Computed values

At the HSE06 hybrid DFT level, Ag₂La [Imma, No. 74] (r2SCAN-relaxed structure, a < b < c) shows a ballistic conductance per area (across the (111) plane) of 0.510 ×10¹⁵ S/m².
According to r2SCAN+rVV10, the reaction F* + RuO4 → RuO4F* (bound by one of its O in the place of that F) on a-Si₃N₄ surface at coverages of 4.3 nm⁻² for F and 4.3 nm⁻² for NH (surface cell area 1.16 nm²) (remark: its edge-sharing tetrahedra may be unusually reactive; one patch of a glass that a learned potential made; the slab has a lower form) has a length of the new Ru-F bond in the product of 2.03 Å and a length of the new O-Si bond in the product of 1.65 Å.